Computed values

formula & symmetry & system & functional & remark & m$_{e}$* [m0] & experimental value \\
\hline
Hf$_{2}$ZrTiO$_{8}$ (hafnium zirconium titanium oxide) & Pm & +4.5% biaxial strain in the (010) plane, other dimensions held & DFT (PBE) & doubtful & 5.94 & - \\
GaAl$_{3}$N$_{4}$ (gallium aluminum nitride) & P$\bar{4}$3m & +1.6% biaxial strain in the (001) plane & DFT (PBE) & doubtful: the result may have an error that comes from the set-up or the analysis & 0.35 & - \\
WO3 & Cmcm & - & mBJ & - & 0.49 & WO3 (P21/c): electron mass 0.9 m_e (298 K, approximate value) \\
SrKCO$_{3}$F & P$\bar{6}$m2 & +2% biaxial strain in the (0001) plane & DFT (PBEsol) & - & 0.59 & - \\